Calculated properties

r²SCAN predicts that a N-on-C substitution (N$_{C}$) in titanium vanadium carbide TiV$_2$C$_2$ (No. 71) (12.5% N) has a lattice constant a of 2.989 Å, a lattice constant b of 3.996 Å, a lattice constant c of 9.197 Å, a mean distance from the doped site to its 6 nearest neighbours of 2.039 Å and a change in volume per atom of -0.623 %. rev-vdW-DF2 gives Cu4 S3 Sb4 Se1 Te4 (No. 6) (remark: doubtful: the gap is so narrow that the bands may be inverted) a mean electron mass of 0.07 m_e. GGA-PBEsol predicts that Hf1 Se2 Sn1 Te2 (No. 12) has a volume of 28 Å³/atom. GGA-PBEsol predicts that neutral Ni on the Co site (Ni$_{Co}$) (next to 7 Co, 1 Mo, 1 Ni and 3 Ta) in Ta$_2$MoCo$_8$Ni intermetallic (No. 156) (36-atom cell) has a mean outward shift of the defect site's first shell of neighbours of 0.007 Å and a largest shift of a host atom of 0.030 Å.